Formula	System	Theory	Remark	Result
Rh(CH2CHCH2)3(ads) → Rh(CH2CHCH2)2(ads) + CH2CHCH2(ads) on O-covered Rh(111), initial O coverage 10.2 atoms nm⁻²	slab cell with a surface area of 1.57 nm²	rev-vdW-DF2	this method missed its lab check on clean surfaces' barriers; an adsorbed state may be short-lived; the path may rise further; only an estimate, as no saddle converged	activation barrier from the adsorbed reactant 0.24 eV
the reaction HI* → H* + I* on Ru(0001) precovered with 2.9 tmm per nm²	1.02 nm² cell, tmm: trimethylenemethane	RPBE//rev-vdW-DF2	-	activation barrier from the adsorbed reactant 1.16 eV; reverse activation barrier from the separately adsorbed products 2.33 eV
the reaction CH2C(C)CC* → CHC(C)CC* + H* on Al/Ru-terminated RuAl(110)	-	r2SCAN+rVV10//rev-vdW-DF2	the same calculation in rev-vdW-DF2 missed its lab check; the slab's lower magnetic state isn't used	activation barrier from the adsorbed reactant 1.07 eV
the reaction CCCHCHCHCO* → CHCHCHCC* + CO* on Ir(100)	-	optB88-vdW//rev-vdW-DF2	the same calculation in rev-vdW-DF2 missed its lab check	activation barrier from the adsorbed reactant 0.36 eV
CH3CCHC* → CH2CCHC* + H* on Si-terminated HfSi(210) (b < c < a)	-	r2SCAN+rVV10//rev-vdW-DF2	the same calculation in rev-vdW-DF2 missed its lab check	activation barrier from the adsorbed reactant 0.99 eV
transfer of one oxygen atom from N2O* to the surface, leaving N2*, on Mo(110) initially covered with 2.3 EtCp groups/nm²	slab cell with a surface area of 1.75 nm²	rev-vdW-DF2	this method missed its lab check on clean surfaces' barriers; an adsorbed state may be short-lived; it may split as it lands	activation barrier from the adsorbed reactant 0.06 eV
reaction Mo((CH3)3CN)2(N(CH3)2)2* → Mo((CH3)3CN)(N(CH3)2)2* + (CH3)3CN* on Si-terminated tetragonal MoSi2(112) precovered with 4.8 H per nm²	slab cell with a surface area of 1.65 nm²	rev-vdW-DF2	this method missed its lab check on clean surfaces' barriers	activation barrier from the adsorbed reactant 1.62 eV; energy of the transition state relative to the gas-phase reactant -1.23 eV